Computed values

Crystal, Symmetry, System, Theory, Remark, Ballistic conductance per width [G₀/nm], Ballistic conductance per cross-sectional area [×10¹⁵ S/m²], Ratio to the bulk's ballistic conductance per area, Ratio to the bulk's conductivity (at the same constant relaxation time)
cubic OsAl, Pm3̄m, "unsupported (100) film with a thickness of 1.95 nm, made, 13 atomic layers thick, Al-terminated top and bottom, current in the [011] direction at 300 K", r2SCAN meta-GGA, not checked against measurements, 27.0, 1.07, 0.792, 0.726